Simulation summary

* single gas-phase pair of neutral Be and Bi atoms, head-on impact, CM-frame energies, lowest electronic state obtained: scalar-relativistic CCSD(T) (remark: not checked against measurements; lacks spin-orbit coupling, which matters here) distance of closest approach at 1 eV 1.870 Å, distance of closest approach at 3 eV 1.700 Å, distance of closest approach at 10 eV 1.445 Å, distance of closest approach at 30 eV 1.154 Å, distance of closest approach at 100 eV 0.859 Å
* gas-phase reaction Pt(C5Me5)Me3 → PtMe3 + C5Me5: CCSD(T)//PBE0-D3(BJ) (remark: not checked against measurements) enthalpy of bond dissociation at 298 K 334.6 kJ/mol
* H2O adsorption complex on clean Ir(111), undissociated, 0.98 molecules/nm²: RPBE shortest O(adsorbate)-Ir(surface) bond length 2.45 Å
* gas-phase reaction TaCl(NH2)4 → Ta(NH2)4 + Cl: PBE0-D3(BJ) enthalpy of bond dissociation at 298 K 426.6 kJ/mol, reaction entropy at a temperature of 298 K and a pressure of 1 bar 138 J/(mol K)
* the reaction cyclo[CH(SiCl3)CHCHCHCH]* → cyclo[CH(SiCl2)CHCHCHCH]* + Cl* on Si-terminated CoSi2(111): harmonic transition-state theory on rev-vdW-DF2 (remark: this method missed its lab check on barriers) log10(k1/s⁻¹), forward step, T = 200 °C 0.2, log10(k1/s⁻¹), forward step, T = 300 °C 2.5, log10(k1/s⁻¹), forward step, T = 400 °C 4.0, lg(k_rev/s⁻¹) at 300 °C, site-normalised, unit coverages -2.2, log10 γ at 300 °C, γ = reaction probability per gas-surface collision -9.2
* CH3 adlayer on the Ru/Si-terminated RuSi(110) surface (CsCl structure), supercell area of 0.97 nm²: r²SCAN+rVV10//rev-vdW-DF2 (remark: not checked against measurements; the surface itself rearranges; at best metastable in rev-vdW-DF2; a forced packing, past saturation) E_ads per adsorbate at 13.4 nm⁻² (average, negative = bound) -0.84 eV
* interstitial H in a heterostructure of amorphous HfO2 between Ti3AlC(001) electrodes, depth in electrode 4.0 Å (from interface 1), sheet density 7.2×10¹³ cm⁻²: DFT-r2SCAN (remark: one site in one model; not checked against measurements) defect formation energy at the electrode Fermi level, referenced to H2 molecules -0.04 eV
* gas-phase ligand exchange Al(CH3)2Cl + AlCl3 → Al(CH3)Cl2 + Al(CH3)Cl2: CCSD(T)//ωB97X-D3(BJ) (remark: not checked against measurements) ΔHr(T = 298 K) -17.2 kJ/mol
* gaseous W(CO)2(N2)⁺, quartet, cation of: dicarbonyl(dinitrogen)tungsten: ωB97X-D3(BJ) max Hirshfeld ρ_spin on one CO ligand 0.19, Hirshfeld spin population on the dinitrogen ligand 0.08
* gas-phase reaction RhF4 → RhF3 + F: CCSD(T)//PBE0-D3(BJ) (remark: not checked against measurements; a large T1 diagnostic; the program warned about an electronic state) ΔHr(T = 298 K) 311.7 kJ/mol
* amorphous ternary oxide containing gallium and zinc in a mole ratio of 1 to 5, Zn atom (neighbours O at 1.87, 1.94, 2.00 and 2.07 Å; nearest metal Zn at 3.02 Å; 2.45 Å from the defect) at interstitial H (charge +1; as a hydroxyl; nearest metals Zn at 2.3 Å, Zn at 2.4 Å, Zn at 2.5 Å, Zn at 2.7 Å and Zn at 3.0 Å): LAK ΔSCF on r²SCAN geometries (remark: not checked against measurements; a learned potential made the glass; without the cell's charged background, about 0.2 eV higher per unit of positive charge) ΔEB(Zn 2p) with respect to the pristine-film Zn average -0.14 eV
* added Na atom in a-WO3, Fermi energy at midgap: r²SCAN+rVV10 on r²SCAN geometries (remark: not checked against measurements; a learned potential made the glass) equilibrium charge state 1 e
* the gas-phase dissociative electron attachment e⁻ + Rh(OAc) → Rh⁻ + OAc: r²SCAN-D4//ωB97X-D3(BJ) (remark: not checked against measurements; an atom's spin-orbit lowering may be too small) thermochemical reaction threshold ΔE(0 K) 2.33 eV
* (Mg, O)-codoped rock-salt GaN with 4.17% of the cations replaced by Mg and 4.17% of the anions by O, zero pressure, one Ga46Mg2N46O2 SQS: r²SCAN+rVV10 effective number of nearest neighbors of N 6.0, average bond length lav of N 2.103 Å
* a-InGaZnO4 (cooling rate 3 K/ps), In atom (bonded to 6 O at 2.08 to 2.33 Å), quenched, defect-free, sample ID 3: HSE06 on r²SCAN geometries (remark: such values missed their lab check, which had only other elements; a learned potential made the glass) quadrupole coupling constant C_Q of ¹¹⁵In 161 MHz
* the reaction CH3OH* → CH2OH* + H* on N/Ti-terminated TiN(100): optB88-vdW//rev-vdW-DF2 (remark: not checked against measurements) reaction energy at infinite separation of the adsorbed species 0.90 eV
* low quartz (SiO2), Si-site P, μ_tot(q = 0) = 1 μB, μ_tot(q = -1) = 0 μB, q = -1 in a metastable atomic configuration: DFT-r2SCAN (remark: one charge is never the lowest (negative U); such values missed their lab check) lattice relaxation energy in charge state 0, starting from the relaxed structure of charge state -1 1.92 eV, S (q = 0, from the q = -1 geometry) 38, effective phonon energy at charge 0, 0/-1 configuration coordinate 45 meV, lattice relaxation energy in charge state -1, starting from the relaxed structure of charge state 0 1.96 eV, S (q = -1, from the q = 0 geometry) 38, effective phonon energy at charge -1, 0/-1 configuration coordinate 46 meV
* single Au atom adsorbed on Ru(0001): r²SCAN+rVV10 (remark: this method missed its lab check on metal adatoms; the program warned about an electronic state) energy of adsorption from the free atom (negative for stable adsorption) -3.760 eV
* nitrided SiO2 on the polar faces of 4H-SiC, Si atom (bonded to 1 H at 1.79 Å and 3 C at 1.84 to 1.85 Å; bonded to the added H; 5.9 Å into the 4H-SiC from the interface at the Si face (0001) of 4H-SiC) at interstitial H (charge +1; 4.5 Å into the 4H-SiC from the interface at the Si face (0001) of 4H-SiC) in a stack: r²SCAN ΔSCF on HSE06 geometries (remark: atoms' shifts narrowly missed their lab check; one small model of the interface; the frozen core made Si's shifts 12% too large in test molecules) Si 2p core-level shift relative to the same atom in the defect-free structure 1.16 eV
* 4H-SiC (P63mc) with B on 6.25% of the Si sites (3.0×10²¹ cm⁻³), periodic array of neutral dopants, site beside 4 C (hexagonal), at the undoped r2SCAN lattice, site symmetry 3m, no spin-orbit coupling: HSE06 on r²SCAN geometries (remark: not checked against measurements; another form is close in energy, and other methods may prefer it) zone-folding-corrected Fermi velocity ratio vF(doped)/vF(undoped band) 1.05, band-unfolding weight on the Fermi surface 81 %, projection of the band onto B atoms at the Fermi surface 4.3 %, percentage contribution of the replaced atom to the undoped band at the Fermi level 1.8 %
* rock-salt VC in Fm-3m, no. 225: optB88-vdW//rev-vdW-DF2 (remark: not checked against measurements) ΔHf(298 K), harmonic approximation -0.527 eV per atom
* bare cobalt (0001) substrate, band of the umbrella of CH3 bonded to C (one mode per cell) at the reacting site after the step EtSH → SEt* + H* (EtSH dissociates at a bond to H), 0.8 nm² surface cell: rev-vdW-DF2 (remark: not checked against measurements; the product may have lower forms) out-of-plane IR intensity per cell 0.2 km/mol
* In-substituted wurtzite GaN (4.17% cation-site substitution), cell and ions relaxed to zero stress, one Ga46In2N48 SQS cell, single ferroelectric domain: DFT-r2SCAN (remark: the same calculation in r2SCAN+rVV10 missed its lab check) 33 component of the piezoelectric strain tensor d 2.6 pm/V, 31 component of the piezoelectric strain tensor d -1.4 pm/V, 15 component of the piezoelectric strain tensor d -3.1 pm/V, effective piezoelectric coefficient d33,f of a clamped film along c 1.93 pm/V
* Mo(110) (clean surface), reaction HfCl4 → HfCl3* + Cl* at a full inhibitor layer of acetic acid (bound by AcOH → C2H3O* + O* + ½ H2; 3.9 per nm²), 1.54 nm² slab cell, gas phase at 10 Pa: transition-state theory on r²SCAN+rVV10 (remark: not checked against measurements; an upper limit; with estimated vibrations) log10 of the net rate per site in s⁻¹ at 150 °C, ignoring competing reactions 4.2, log10 of the net rate per site in s⁻¹ at 250 °C, ignoring competing reactions 4.1, log10 of the net rate per site in s⁻¹ at 350 °C, ignoring competing reactions 4.1